Calculations on RbKAu4P2 in I-4 with HSE06 yield a calculated smallest direct gap of 1.151 eV.

With GLLB-SC, we obtain for Mg2ZnO3 in P-3m1 a calculated smallest direct gap of 5.723 eV.

With HSE12, we obtain for AcSCl in F-43m ((111) biaxial strain, ε = +0.5%) a calculated smallest direct gap of 5.152 eV, an energy relative to the unstrained cell of 0.274 meV/atom and a mean in-plane stress, positive in tension of 0.376 GPa.

Calculations on KBrCl2 in R-3m (applied [1-100]–[0001] shear of +1.5%) with PBEsol yield a calculated smallest direct gap of 2.673 eV.

Calculations on Cu2CdSiS2Te2 in C2 (+1% [001] uniaxial strain) with HSE06 yield a calculated smallest direct gap of 1.635 eV, an energy relative to the unstrained cell of 0.348 meV/atom and a uniaxial stress, positive in tension of 0.479 GPa.

Calculations on Li5NBr2 in Immm (P = 8 GPa) with HSE06 yield a calculated smallest direct gap of 3.519 eV.

Calculations on RbLaO2 in R3m with DSH yield a calculated smallest direct gap of 6.617 eV.

Calculations on CdHgTe2 in P-4m2 with HSE06 yield a calculated smallest direct gap of 0.678 eV.

Calculations on Cs2Li4Br5Cl in I-42m (+3.6% shear strain between [100] and [001]) with PBEsol+D3(BJ) yield a calculated smallest direct gap of 4.471 eV.

With HSE06, we obtain for Cs2AgAuTe2 in P-6m2 (under uniaxial strain of +1% in the [0001] direction, other dimensions fixed) a calculated smallest direct gap of 0.278 eV, an energy relative to the unstrained cell of 0.378 meV/atom and a uniaxial stress, positive in tension of 0.323 GPa.

Calculations on In2Al3N5 in R-3m with LDA yield a calculated smallest direct gap of 2.427 eV.

Calculations on Zn2SSe in P3m1 with PBE0 yield a calculated smallest direct gap of 3.333 eV.